| crystal | symmetry | system | method | remark | result |
|---|---|---|---|---|---|
| polar orthorhombic (Pca21) HfO2 with V on 6.25% of the cation sites and N on 3.12% of the anion sites | - | cell and ions relaxed to zero stress, single Hf30V2O62N2 SQS cell | r2SCAN | not checked against measurements | lattice constant a 5.265 Å; lattice constant b 5.013 Å; lattice constant c 5.051 Å |
| fluorinated monoclinic HfO2(-111), with 18.3 F per nm² | - | ligand transfer F* + SiCl3(CH3) → Cl* + SiFCl2(CH3), which hands Cl to a top Hf atom (originally bonded to 5 F and 3 O), 1.31 nm² cell | HSE06-D3(BJ)//r2SCAN+rVV10 | not checked against measurements; the product has a lower form; the starting site has a lower form; the surface is metastable, as it has a lower form | reaction energy (from the separated reactants to the separated products) 0.72 eV; desorption energy of the gaseous product 1.07 eV |
| O impurity at the Σ5 (310)[001] symmetric tilt grain boundary in face-centered cubic Rh | - | Γ = 1/0.91 atoms/nm² | RPBE | only its sign in r2SCAN was checked against measurements | Rice-Wang change in the work of separation per solute atom (negative if embrittling) (solute at its most stable site on either fracture surface) -2.17 eV |
| 4H-SiC | P63mc | Fe on Si's site, 4H polytype, charge -2, spin 2, on the hexagonal site of Si, about Cs symmetry, nucleus: C with 3 Si at 1.82 to 1.83 Å and 1 Fe at 2.04 Å, 2.04 Å from the atom with the most spin | PBEsol on HSE06 geometries | sensitive to the k-mesh | isotropic ¹³C hyperfine coupling a -1.96 MHz; axial ¹³C hyperfine coupling b (A∥ = a + 2b) 2.31 MHz; net spin on the atom (in its Voronoi cell) 0.107 electrons |
| single Sn atom on freestanding graphene containing a 21.8° tilt grain boundary composed of 5-7 rings | - | - | RPBE on r2SCAN+rVV10 geometries | not checked against measurements | barrier to pass through the sheet from where it lands 7.33 eV |
| c-Si | - | N–O complex (N_i–O_i), charge 0, spin 1/2, about Cs symmetry, nucleus: Si with 4 Si at 2.34 to 2.36 Å, 3.78 Å from the atom with the most spin, mean of 2 alike | r2SCAN on HSE06 geometries | this charge is never the stable one; the isotropic part lacks core polarization | isotropic ²⁹Si hyperfine coupling a -26.3 MHz; axial ²⁹Si hyperfine coupling b (A∥ = a + 2b) -3.57 MHz |
| a rearranged form of amorphous SiO2 with OH, after replacing 1.4 OH per nm² by F | - | 1.45 nm² cell | rev-vdW-DF2//r2SCAN+rVV10 | one patch of a glass that a learned potential made | shift of the vacuum level from the unmodified surface (against the potential deep in the slab) 0.38 eV |
| hydroxylated m-ZrO2(-111) slab with 4.5 bridge-bonded OH per nm² of surface | - | Cl atom (bonded to Zr of the surface) of reacted Cl2 (split into Cl (on Zr) and ClHO (with OH from the slab, on Zr)), 0.75 nm⁻² coverage | HSE06 ΔSCF on r2SCAN+rVV10 geometries | its lab check passed, but had no case like this; other products may be lower | core-level Cl 2p3/2 binding energy (from the vacuum level of the adsorbate-free surface, calibrated to one measured line) 202.58 eV |
| indium gallium oxide (amorphous, 1 In per 1 Ga) | - | Ga atom (bonded to 4 O; 2.44 Å from the defect) at interstitial H (charge -1; as a hydroxyl; nearest metals Ga at 2.4 Å, Ga at 2.4 Å, Ga at 2.6 Å, In at 2.9 Å and In at 3.1 Å) | r2SCAN | not checked against measurements; a learned potential made the glass; it may ionize in a larger cell; metals trap two of the electrons, and in HSE06 such forms are almost never as stable as charge +1; includes a lasting rearrangement of the glass; without the cell's charged background, about 0.2 eV higher per unit of positive charge; with the core hole its sign may differ | initial-state Ga 1s binding-energy shift (relative to its element's mean in the defect-free film) -0.08 eV; initial-state Ga 1s binding-energy shift (relative to the same atom without the defect) -0.10 eV |
| amorphous MoO3 with 4.1 OH per nm² (a model of molybdenum's native oxide) | - | HfCl4 adsorbed on a full inhibitor layer of acetic acid (bound by AcOH + OH* → C2H3O2* + H2O; 4.1 per nm²), less one molecule per cell,, 1.46 nm² cell | HSE06-D3(BJ)//r2SCAN+rVV10 | not checked against measurements; a better pose may have been missed; a structure isn't fully relaxed; one patch of a glass that a learned potential made; the reference layer relaxed to a lower form | molecular adsorption energy (negative if bound) -1.19 eV |
| TiSi | Pnma, #62 | oxygen trapped by the titanium vacancy, O neighboring 1 Si and 2 Ti, vacancy creation included, reference states: O2(g) for added O, elemental titanium for removed Ti | PBEsol on rescaled r2SCAN geometries | not checked against measurements | solution energy (without zero-point energy) 1.06 eV; solution energy (with zero-point energy from r2SCAN) 1.08 eV |
| CH3C(C)CHC(C)CH on the (0001) surface of ruthenium | - | - | r2SCAN+rVV10//rev-vdW-DF2 | the same calculation in rev-vdW-DF2 missed its lab check | formation energy (against CH4(g) and H2(g)) 6.88 eV |
| an isolated pair of neutral Mo and Os atoms | - | lowest electronic state found, head-on collision, by centre-of-mass energy | scalar-relativistic CCSD(T) | not checked against measurements; lacks spin-orbit coupling, which matters here | distance of closest approach (at 30 eV) 1.370 Å |
| ligand redistribution SiH2Cl2(g) + AlH3(g) → SiH3Cl(g) + AlH2Cl(g) | - | - | transition-state theory with Eckart tunneling on PBE0-D3(BJ)//ωB97X-D3(BJ) | not checked against measurements; overstated, as the saddle lies below the reactants | log10 of the rate constant in cm³ molecule⁻¹ s⁻¹ (100 °C, high-pressure limit) -12.2; log10 of the rate constant in cm³ molecule⁻¹ s⁻¹ (200 °C, high-pressure limit) -12.4; log10 of the rate constant in cm³ molecule⁻¹ s⁻¹ (300 °C, high-pressure limit) -12.5; log10 of the rate constant in cm³ molecule⁻¹ s⁻¹ (400 °C, high-pressure limit) -12.6 |
| N2 interstitial in amorphous In-Zn oxide with a cation ratio of In:Zn = 1:3 | - | EF = EC, N2 gas reference, site bordering a void, molecular N2 for q = 0, one N without metal bonds, the other with N–Zn bond length 2.26 Å | DD-PBE0 | a learned potential made the glass; not checked against measurements; without dispersion; one site in one model; includes a lasting rearrangement of the glass | formation energy (charge 0) 2.23 eV |
| Si on S's site in free-standing monolayer 1T-HfS2 | - | - | r2SCAN+rVV10 | not checked against measurements | formation energy when neutral (from diamond-structure Si and α-S) 5.32 eV |
| gas-phase dissociative electron attachment e⁻ + nBuOH → nBu + OH⁻ | - | parent molecule: 1-butanol | CCSD(T)//ωB97X-D3(BJ) | not checked against measurements | thermochemical threshold energy at 0 K 2.19 eV |
| gas-phase reaction HfCp(OH)3 → HfCp(OH)2 + OH | - | - | a collision-limit estimate on r2SCAN-D4//PBE0-D3(BJ) | not checked against measurements | log10 of an upper bound on the high-pressure rate constant in s⁻¹ (200 °C) -38.2; log10 of an upper bound on the high-pressure rate constant in s⁻¹ (300 °C) -28.6; log10 of an upper bound on the high-pressure rate constant in s⁻¹ (400 °C) -21.8 |
| removal of one hydrogen atom from an isolated GaHF molecule to leave GaF | - | - | CCSD(T)//ωB97X-D3(BJ) | not checked against measurements | bond dissociation energy at 0 K 0.81 eV |
| solution-phase equilibrium NH3 + [Sn(NH3)(H2O)5]²⁺ ⇌ [Sn(NH3)2(H2O)2]²⁺ + 3 H2O (solvent: water) | - | - | ωB97M-V/SMD//B3LYP-D4 with 12 explicit outer waters plus a DLPNO-CCSD(T) correction found without them | the same calculation in ωB97M-V/SMD missed its lab check; the method's mean absolute error on like measurements is 2.3 log units | log10 of the binding constant at 25 °C 7.9 |
| the gas-phase reaction SiCl3(CH2CH2CH3) + SiF(OSiH3)3 → SiFCl2(CH2CH2CH3) + SiCl(OSiH3)3 | - | second reactant: a molecular model of a fluoride; surface modeled: silica | ωB97X-D3(BJ) | - | reaction entropy at 298 K and 1 bar 25.1 J/(mol K); zero-point contribution to the reaction enthalpy -1.1 kJ/mol |
| rutile SnO2 | P42/mnm | vacancy of Sn, charge -4, atom: Sn with 6 O at 1.95 to 2.15 Å, 3.1 Å from the defect | HSE06 ΔSCF on r2SCAN geometries | such values missed their lab check, which had only other elements | core-level Sn 3d binding-energy shift (relative to the perfect crystal) -1.99 eV |
| fcc Cu(111) / AlNi-terminated Cmmm Ni5Al3(001) junction | - | bottom → top, 14:3 surface cells, ε_max = 2.5%, close-packed rows ∥ | PBEsol | the same calculation in r2SCAN missed its lab check; an idealized interface | work of adhesion (between the lower Cu and the upper Ni5Al3) 3.11 J/m² |
| Sc2BC2 | I4/mmm, #139 | r2SCAN-optimized geometry | PBEsol | - | ballistic conductance per area (across the (001) plane) 0.614 ×10¹⁵ S/m²; ballistic conductance per area (across the (100) plane) 0.390 ×10¹⁵ S/m²; ballistic conductance per area (across the (110) plane) 0.406 ×10¹⁵ S/m²; ballistic conductance per area (across the (101) plane) 0.436 ×10¹⁵ S/m²; ballistic conductance per area (across the (111) plane) 0.435 ×10¹⁵ S/m² |